B3LYP-D4/C-PCM with 12 explicit outer waters gives aqueous [Co(C2F3O2)(H2O)5]⁺ (octahedral, quartet, ligand bound by 1 carboxyl O; ligand, in any protonation state: trifluoroacetate) a mean coordination bond length ⟨Co–O(carboxyl)⟩ of 2.130 Å, a mean Co–O(water) bond distance of 2.142 Å, a number of hydrogen bonds donated to outer-sphere water molecules of 9 and a total number of HBs accepted from the outer solvating waters of 6.

B3LYP-D4/C-PCM with 12 explicit outer waters gives aqueous [Co(C2H4NO2)2(H2O)2] (octahedral, quartet, ligand bound by 2 amine N and 2 carboxyl O; ligand, in any protonation state: glycinate) a mean coordination bond length ⟨Co–O(carboxyl)⟩ of 2.109 Å, an average Co–N(amino) bond distance of 2.151 Å, a mean Co–O(water) bond distance of 2.161 Å, a number of hydrogen bonds donated to outer-sphere water molecules of 5 and a total number of HBs accepted from the outer solvating waters of 6.